Simulation summary

HfN/HfO2 (2.1 nm)/SiO2 (0.5 nm) with 2 N in the oxygen plane; LDA; Vth: -0.0497 V; log₁₀ Jg: -2.52 A/cm²; channel sheet density Ns: 13.6 10¹²/cm²; effective WF: 4.15 eV; ideal work of adhesion: 6.46 J/m^2
MgTeO4 in Pnc2, #30; r2SCAN+rVV10; volume: 10.9 Å3/atom
ErPt(111) slab in Cmcm, #63; DFT-r2SCAN; specific surface energy: 1.18 J/m^2
HoCuP2 in P4/nmm, (112) surface; RPBE; RPBE E_ads(NH3, molecular): -0.80 eV
rock-salt magnesia, gap: G0W0, wavelength: 589, thickness: 500; r2SCAN with independent particles and G0W0's gap, at 589 nm; real part of the refractive index at 589 nm (provided the direct gap exceeds the photon energy): 1.64; double refraction at 589 nm (if that is longer than the direct-gap wavelength): 0.000
PbBeF6 in P21/c; DFT-r2SCAN; ΔEf: -2.53 eV per atom
lanthanum metal(11-20) slab in P6/mmm, #191; DFT-PBE; specific surface energy: 0.76 J/m^2
AcOCl in P4/nmm; DFT-r2SCAN; ΔEf: -3.52 eV per atom
PrOS in Cmce, #64; DFT-HSE06 (remark: 4f moments left out); magnetization M: 0.00 Bohr magnetons per atom
MoN on nitride planes Al·Al·Al·Al·Al·Al·Al·Al·Al·Al·Al·Al·Ga on GaN at +0% strain, In in channel plane 2; PBE (remark: planes in order from the GaN); sheet carrier density: 37.5 10¹²/cm²; mean energy barrier height: 1.49 eV; minimum rumpling of a nitride plane: 0.57 Å; electron gas depth: 3.69 Å; energy difference between subbands: 0.868 eV
Si1Ge4Si1 slab terminated by Cl on the first face and NC on the opposite face, with +1% strain and 24.5×10¹² holes/cm²; DFT-r2SCAN; Stark shift of the band gap: -99 meV; gate voltage Vg: -2.83 V; capacitive equivalent oxide thickness (CET): 1.66 nm
SmTcIrP2(001) slab in P4/nmm, #129; learned potential, on a structure that it relaxed and DFT didn't; MLIP adsorption energy of N (MLIP-relaxed structure, no DFT relaxation): 0.56 eV; MLIP adsorption energy of O (MLIP-relaxed structure, no DFT relaxation): -0.79 eV; ΔΔE_ads(N − O) with both relaxation and energies from a machine-learning interatomic potential and no DFT relaxation: 1.35 eV